When HCOOH* dissociation into HCO* and OH* on Cl-precovered Ru(0001) (5.9 Cl/nm²) (in-plane cell area 1.02 nm²) is calculated with rev-vdW-DF2 (remark: this method missed its lab check on clean surfaces' barriers; the barrier may be too high, as the path starts above the reactants' lowest state), the ETS − EIS, with the adsorbed reactant as initial state is 0.90 eV, the activation energy of the reverse reaction from the separately adsorbed products is 0.79 eV and the transition-state energy relative to that on the clean surface, both referenced to the gas phase is 0.64 eV.
We ran RPBE//rev-vdW-DF2 on the reaction CHCCCHCCHO* → CHCCCHCCO* + H* on Ir(100) and found that its ETS − EIS, with the adsorbed reactant as initial state is 0.40 eV.
We ran rev-vdW-DF2 on the reaction [CH3][N]1[SiH]2[N]([CH3])[C]12[CH3]* → [CH3][N]1[Si]2[N]([CH3])[C]12[CH3]* + H* on Co(0001) (remark: this method missed its lab check; it probably has a faster way to split) and found that its ETS − EIS, with the adsorbed reactant as initial state is 0.00 eV and its transition-state energy relative to the gas-phase reactant is -3.41 eV.
When the reaction Sc(N(CH3)2)2* → Sc(CH3NCH2)(N(CH3)2)* + H* on Sc/Si-terminated ScSi(010) (axes c < a < b) is calculated with rev-vdW-DF2 (remark: this method missed its lab check; the barrier may be too low, as DFT didn't follow the whole path), the ETS − EIS, with the adsorbed reactant as initial state is 0.54 eV.
When Hf(NH2)Br4* → HfBr4* + NH2* on Hf/N-terminated HfN(100) is calculated with r2SCAN+rVV10//rev-vdW-DF2 (remark: the same calculation in rev-vdW-DF2 missed its lab check), the ETS − EIS, with the adsorbed reactant as initial state is 1.12 eV.
When the reaction Ru(Me-amd)2(CO)2* → Ru(CH3NC(CH3)NCH2)(Me-amd)(CO)2* + H* on Al-terminated RuAl(100) precovered with 1.9 CH3CH(CH2)CH3 per nm² (1.61 nm² cell, Me-amd: N,N'-dimethylacetamidinate) is calculated with r2SCAN+rVV10//rev-vdW-DF2 (remark: the same calculation in rev-vdW-DF2 missed its lab check on clean surfaces' barriers), the ETS − EIS, with the adsorbed reactant as initial state is 1.22 eV.
We ran rev-vdW-DF2 on CH3C(CH3)NCHCHN_ads → CH3C(CH2)NCHCHN_ads + H_ads on aluminum-terminated NiAl(100) (remark: this method missed its lab check) and found that its ETS − EIS, with the adsorbed reactant as initial state is 1.15 eV.
When HCOOH* → COOH* + H* on acac-precovered Rh(111) (1.3 acac/nm²) (1.57 nm² cell, acac: acetylacetonate) is calculated with rev-vdW-DF2 (remark: this method missed its lab check on clean surfaces' barriers), the ETS − EIS, with the adsorbed reactant as initial state is 0.49 eV and the activation energy of the reverse reaction from the separately adsorbed products is 1.21 eV.
We ran r2SCAN+rVV10//rev-vdW-DF2 on the reaction CO* → C* + O* on Si-terminated TaSi2(10-12) precovered with 5.9 O per nm² (in-plane cell area 1.53 nm²) (remark: the same calculation in rev-vdW-DF2 missed its lab check on clean surfaces' barriers; the surface itself rearranges; the barrier may be too high, as the path starts above the reactants' lowest state) and found that its ETS − EIS, with the adsorbed reactant as initial state is 1.37 eV and its activation energy of the reverse reaction from the separately adsorbed products is 3.25 eV.
We ran r2SCAN+rVV10//rev-vdW-DF2 on the reaction Cu(CF2C(O)CHC(CF3)O)(cod)* → Cu(CF2C(O)CHC(CF3)O)* + cod* on Al/Cu-terminated η2-CuAl(001) (axes b < c < a) (cod: 1,5-cyclooctadiene) (remark: the same calculation in rev-vdW-DF2 missed its lab check; only an estimate, as no saddle converged) and found that its ETS − EIS, with the adsorbed reactant as initial state is 0.93 eV.
When the dissociation of adsorbed CH3OH to adsorbed CH3 and OH on Si-terminated HfSi(210) (lattice constants b < c < a) is calculated with rev-vdW-DF2 (remark: this method missed its lab check), the ETS − EIS, with the adsorbed reactant as initial state is 1.32 eV and the transition-state energy relative to the gas-phase reactant is 0.16 eV.
When the reaction Ir(Me-amd)(CO)* → Ir(Me-amd)* + CO* on Si-terminated IrSi(011) (axes b < a < c) precovered with 15.3 Si per nm² (1.57 nm² cell, Me-amd: N,N'-dimethylacetamidinate) is calculated with RPBE//rev-vdW-DF2 (remark: the surface itself rearranges; the layer is metastable), the ETS − EIS, with the adsorbed reactant as initial state is 1.29 eV and the transition-state energy relative to that on the clean surface, both referenced to the gas phase is -0.72 eV.
When the reaction Mo((CH3)3CN)2(N(CH3)2)2* → Mo((CH3)3CN)2(N(CH3)2)* + N(CH3)2* on Mo/Si-terminated tetragonal MoSi2(110) is calculated with r2SCAN+rVV10//rev-vdW-DF2 (remark: the same calculation in rev-vdW-DF2 missed its lab check; only an estimate, as no saddle converged), the ETS − EIS, with the adsorbed reactant as initial state is 0.51 eV and the transition-state energy relative to the gas-phase reactant is -2.80 eV.
We ran r2SCAN+rVV10//rev-vdW-DF2 on the cleavage of NH3* into NH2* and H* on the Al/Cu-terminated (101) surface of θ-phase CuAl2 (remark: the same calculation in rev-vdW-DF2 missed its lab check) and found that its ETS − EIS, with the adsorbed reactant as initial state is 1.07 eV and its transition-state energy relative to the gas-phase reactant is 0.05 eV.
We ran rev-vdW-DF2 on Mo(C6H6)(CO)3* → Mo(CO)3* + C6H6* on CO-precovered Mo(110) (9.1 CO/nm²) (in-plane cell area 1.75 nm²) (remark: this method missed its lab check on clean surfaces' barriers; only an estimate, as no saddle converged) and found that its ETS − EIS, with the adsorbed reactant as initial state is 5.54 eV and its transition-state energy relative to the gas-phase reactant is 0.77 eV.
We ran r2SCAN+rVV10//rev-vdW-DF2 on the reaction Al(C2H5)2(EtCp)* → Al(C2H5)2* + (EtCp)* on Al-terminated Ni2Al3(10-11) (remark: the same calculation in rev-vdW-DF2 missed its lab check; an adsorbate's ring lies on the surface, and has nearly left its metal) and found that its ETS − EIS, with the adsorbed reactant as initial state is 0.04 eV.
When the dissociation of adsorbed SiH4 into adsorbed SiH3 and H on Cl-covered, Si-terminated tetragonal WSi2(112) (8.0 Cl nm⁻²) (in-plane cell area 1.24 nm²) is calculated with r2SCAN+rVV10//rev-vdW-DF2 (remark: the same calculation in rev-vdW-DF2 missed its lab check on clean surfaces' barriers; the surface itself rearranges; the layer rearranges into a lower form than its reference; the layer has a lower arrangement that the search missed; counts from the reactant's rearranged layer; may include a further rebuilding of the surface), the ETS − EIS, with the adsorbed reactant as initial state is 1.65 eV.
When the reaction TaH(NH2)Cp2* → TaHCp2(NH)* + H* on N-terminated ε-TaN(10-11) is calculated with rev-vdW-DF2 (remark: this method missed its lab check; an adsorbate's ring lies on the surface, and has nearly left its metal), the ETS − EIS, with the adsorbed reactant as initial state is 0.62 eV.
When the reaction TiCl4* → TiCl3* + Cl* on Al-terminated γ-TiAl(110) precovered with 3.7 CH3CH(CH2)CH3 per nm² (in-plane cell area 1.37 nm²) is calculated with RPBE//rev-vdW-DF2 (remark: the layer rearranges into a higher form than its reference, and a lower one may exist; the barrier may be too high, as the path starts above the reactants' lowest state; the surface itself rearranges; may include a further rebuilding of the surface; the reactant is unbound in this method, so this means little), the ETS − EIS, with the adsorbed reactant as initial state is 0.12 eV.
We ran RPBE//rev-vdW-DF2 on the elementary step Al(C2H5)Cl* → AlCl* + C2H5* on the Al-terminated D0₂₃-ZrAl3(110) slab and found that its ETS − EIS, with the adsorbed reactant as initial state is 0.43 eV.
We ran RPBE//rev-vdW-DF2 on the reaction Si3H8* → SiH3SiHSiH3* + H* on Ru/Si-terminated CsCl-type RuSi(110) precovered with 6.2 CO per nm² (0.97 nm² cell) (remark: it may split as it lands; the barrier may be too high, as the path starts above the reactants' lowest state; the reactant is unbound in this method, so this means little) and found that its ETS − EIS, with the adsorbed reactant as initial state is 1.17 eV.
When the reaction Ni(CH2CHCH2)(Cp)* → Ni(cyclo[CCHCHCHCH])(CH2CHCH2)* + H* on Ni-terminated δ-Ni2Si(100) (axes b < a < c) precovered with 1.9 CH2CHCH2 per nm² (in-plane cell area 1.05 nm²) is calculated with optB88-vdW//rev-vdW-DF2 (remark: the same calculation in rev-vdW-DF2 missed its lab check on clean surfaces' barriers; the layer rearranges into a higher form than its reference, and a lower one may exist; an adsorbate's ring lies on the surface, and has nearly left its metal; the barrier may be too high, as the path starts above the reactants' lowest state), the ETS − EIS, with the adsorbed reactant as initial state is 1.25 eV.
We ran RPBE//rev-vdW-DF2 on the decomposition of adsorbed SiI3N(C(CH3)(NCH3))(CH3) to adsorbed N,N'-dimethylacetamidinate and adsorbed SiI3 over the Co/Si-terminated (110) surface of CoSi2 (Me-amd: N,N'-dimethylacetamidinate) (remark: a lower, chelated state may have been missed; the saddle is mainly another motion than the bond's breaking; further bonds break past the saddle; the reactant is unbound in this method, so this means little; the top lies below the separated reactants or products) and found that its ETS − EIS, with the adsorbed reactant as initial state is -0.04 eV.
We ran r2SCAN+rVV10//rev-vdW-DF2 on AlI3* → AlI2* + I* on Al/Ir-terminated IrAl(110) with 4.9 I per nm² already adsorbed (in-plane cell area 1.02 nm²) (remark: the same calculation in rev-vdW-DF2 missed its lab check on clean surfaces' barriers) and found that its ETS − EIS, with the adsorbed reactant as initial state is 0.48 eV and its transition-state energy relative to that on the clean surface, both referenced to the gas phase is 3.20 eV.